Computed values

We ran DFT-PBEsol on alpha-zirconium monosilicide (#62) (lattice fixed to that of ZrGe) and found that its density of states N(E) averaged over approximately E_F ± 0.2 eV is 0.260 states/eV per atom. We ran DFT-PBEsol on Hg4SSeTe2 (Pmm2) (remark: doubtful) and found that its density of states N(E) averaged over approximately E_F ± 0.2 eV is 0.468 states/eV per atom. When AlPb (#166) is calculated with DFT-PBE, the density of states N(E) averaged over approximately E_F ± 0.2 eV is 0.478 states/eV per atom and the mean carrier speed at the Fermi energy is 12.30 10⁵ m/s. We ran DFT (LDA) on a 2D sheet of TaNbMo2Se8 (+1.5% in-plane uniaxial strain perpendicular to the shortest lattice vector) and found that its density of states N(E) averaged over approximately E_F ± 0.2 eV is 0.607 states/eV per atom. We ran DFT (LDA) on MnFePd3Ni3 (#47) and found that its density of states N(E) averaged over approximately E_F ± 0.2 eV is 0.756 states/eV per atom, its spin polarization around the Fermi energy is -35.74 % and its maximum local spin moment is 3.592 Bohr magnetons. We ran DFT-PBE on TiNbSi2 (#65) (-2.4% (001) biaxial strain) and found that its density of states N(E) averaged over approximately E_F ± 0.2 eV is 0.548 states/eV per atom, its E_strain is 10.60 meV per atom and its avg. in-plane stress (+ = tension) is -4.430 GPa. We ran DFT-PBE on CuAg2AuSn2 (#164) and found that its density of states N(E) averaged over approximately E_F ± 0.2 eV is 0.345 states/eV per atom. We ran DFT-r2SCAN on NiCuMg (#156) (lattice fixed to that of NiCuIn) and found that its density of states N(E) averaged over approximately E_F ± 0.2 eV is 0.589 states/eV per atom. When NiCoSi (F-43m) is calculated with DFT-PBEsol (remark: doubtful), the density of states N(E) averaged over approximately E_F ± 0.2 eV is 0.978 states/eV per atom. When Na2MnN2 (P-3m1) is calculated with DFT-r2SCAN, the density of states N(E) averaged over approximately E_F ± 0.2 eV is 0.256 states/eV per atom, the spin polarization around the Fermi energy is 32.10 % and the maximum local spin moment is 2.717 Bohr magnetons. When ordered Ta0.5Nb0.5C (#123) is calculated with DFT-PBE, the density of states N(E) averaged over approximately E_F ± 0.2 eV is 0.340 states/eV per atom, the mean carrier speed at the Fermi energy is 8.570 10⁵ m/s, the Hill-averaged shear modulus G_H is 214.4 GPa, the isotropic Young's modulus in the Voigt–Reuss–Hill (VRH) scheme is 523.7 GPa, the elastic modulus C11 is 588.0 GPa and the elastic modulus C12 is 220.4 GPa. We ran DFT (LDA) on Pb2Si3C3Sn2 (#160) and found that its density of states N(E) averaged over approximately E_F ± 0.2 eV is 0.227 states/eV per atom. When MnFe3 (P-6m2) is calculated with DFT (LDA), the density of states N(E) averaged over approximately E_F ± 0.2 eV is 1.150 states/eV per atom, the mean carrier speed at the Fermi energy is 3.338 10⁵ m/s and the energy per atom referenced to the Cmmm structure is -84.81 meV per atom. We ran DFT-PBEsol on α-Zr (P63/mmc) (+3.38% shear strain between [0001] and [1-100]) and found that its density of states N(E) averaged over approximately E_F ± 0.2 eV is 1.021 states/eV per atom, its mean carrier speed at the Fermi energy is 3.272 10⁵ m/s, its E_strain is 1.663 meV per atom and its tangential stress is 0.742 GPa. When Sr2MnFeO6 (#123) is calculated with DFT-r2SCAN, the density of states N(E) averaged over approximately E_F ± 0.2 eV is 0.099 states/eV per atom, the spin polarization around the Fermi energy is 65.77 % and the maximum local spin moment is 3.278 Bohr magnetons. We ran DFT-r2SCAN on rutile-type iridium oxide (+1% (110) biaxial strain) and found that its density of states N(E) averaged over approximately E_F ± 0.2 eV is 0.502 states/eV per atom, its E_strain is 4.615 meV per atom and its avg. in-plane stress (+ = tension) is 6.998 GPa.